Simulation summary

[MS2] 1T-HfS2 [P-3m1], sheet, 1 layer: EA = 5.16 eV
[PBE+D3(BJ)] TiSn2S4Se2 [C2/m, #12], free-standing 2D crystal, N = 2 layers: EA = 5.78 eV
[r2SCAN+D3(BJ)-ATM] Sn3Se2S4 [P-1], sheet, 1 layer: EA = 5.19 eV
[PW91] MgSe, thin (11-20)-oriented layer, approx. thickness 8 Å, Te instead of the outermost Se: EA = 3.45 eV
[LDA] Si2GeN4 [P21/m, #11], (010)-oriented surface, film thickness 4.4 Å: EA = 5.45 eV
[HSE06@PBE] tetragonal SiS2 [I-42d, #122], (110)-oriented surface, film thickness 6.0 Å: EA = 4.15 eV
[SCAN] Ga3AsSb2 [I-4m2, #119], (100)-oriented surface, film thickness 8.5 Å: EA = 4.16 eV
[PBE+D3(BJ)] 3R-MoSSe [R3m, #160], free-standing 2D crystal, N = 2 layers (remark: doubtful): EA = 3.57 eV
[GGA-PBEsol] PbSbO2Cl [Cmcm, #63], (100)-oriented surface, film thickness 11.4 Å: EA = 4.57 eV
[r²SCAN] ordered AlP0.6As0.4 [R3m, #160], (11-20)-oriented surface, film thickness 7.9 Å: EA = 4.31 eV
[GGA-PBEsol] InGaAlP3 [P3m1, #156], (11-20)-oriented surface, film thickness 4.0 Å: EA = 3.79 eV
[r²SCAN] tetragonal GeS2 [I-42d], (110) surface, 11.8 Å film: EA = 4.54 eV
[PBEsol+D3] cubic AlP, (110)-oriented surface, film thickness 5.8 Å: EA = 5.08 eV
[PBE+D3(BJ)] Sn5Ge5H4, sheet: EA = 4.14 eV
[LDA] LaYGeI2 [R3m, #160], free-standing 2D crystal, 1-layer (remark: doubtful): EA = 4.90 eV
[PBE0] Bi2O2Se [I4/mmm, #139], (100)-oriented surface, film thickness 3.9 Å: EA = 2.80 eV
[TPSS] ordered Cd0.5Hg0.5Te [Pmn21, #31], (100)-oriented surface, film thickness 4.6 Å: EA = 3.31 eV
[GGA-PBEsol] ordered In0.5Ga0.5Te [R-3m, #166], (11-20)-oriented surface, film thickness 4.3 Å: EA = 4.78 eV
[GGA-PBE] BiSbSeTe2, free-standing 2D crystal: EA = 4.55 eV
[GGA-PBE] Ge4S2SeTe [Pm, #6], free-standing 2D crystal, N = 2 layers (remark: doubtful): EA = 3.62 eV
[GGA-PBEsol] roquesite (CuInS2), (110)-oriented surface, film thickness 3.9 Å: EA = 4.02 eV; vs experiment: CuInS2 (chalcopyrite, I-42d): electron affinity = 4.04 eV
[PBE+D3(BJ)] wurtzite AlN [P63mc], (10-10) surface, 10.8 Å film: EA = 2.96 eV; vs experiment: AlN (wurtzite, P63mc): electron affinity = 1.9 eV (298 K)
[HSE] In2Al2N3P [Cm, #8], (010)-oriented surface, film thickness 8.8 Å: EA = 4.05 eV
[HSE] Zn2PBr [R3m, #160], free-standing 2D crystal, N = 2 layers (remark: doubtful): EA = 3.65 eV